Calculated properties

With ωB97M-V/SMD//B3LYP-D4, we obtain for the aqueous cleavage of the Si-N bond of Si(OSi(OH)3)(OH)2-NHSiH3 (a cluster model of nitride with silica on it) by HF with H3O⁺ (microsolvated by 3 additional H2O, c(preassociated etchant) = 1 mol/L, associative path) (remark: this method missed its lab check; the change with temperature is unreliable; ωB97M-V's Si-N barriers are far below those from measured etch rates) a Gibbs energy barrier at 80 °C (largest rise from the reactants or any minimum reached first) of 39.5 kJ/mol and a log10 of the Eyring rate per bond in s⁻¹ (80 °C, 1 mol/L of preassociated etchant) of 7.0.